compound; space group; case; method; calculated energy gap [eV]; observed
SnPtO₄; No. 65; -; WC; 0.00; -
BaRa₂PbF₈; No. 123; -; DFT-HSE06; 6.63; -
2H-ScCuO2; P63/mmc; +2% uniaxial strain along [0001], other dimensions held; GLLB-SC; 4.20; unstrained ScCuO2 (phase not stated): band gap 3.5 eV
ZrRhBi; F-43m; +1% biaxial strain in the (001) plane; RS-DDH; 1.16; -